Computed values

A surface Hf atom (bonded to 5 F and O, and to O of the adsorbate; 0.8 Å below the adsorbate-free surface's top heavy atom) beside intact adsorbed acetylacetone (enol) on F-terminated m-HfO₂(1̄11) (18.3 F nm⁻²) (adsorbed at an areal density of 0.76/nm²) was studied in HSE06 ΔSCF on r2SCAN+rVV10 geometries (remark: its lab check passed, but had no case like this; the surface is metastable, as it has a lower form; a bond of the surface opens; less sure for a transition metal in a compound), where its core-level Hf 4f7/2 binding-energy shift (relative to the substrate's own line) equals 1.93 eV.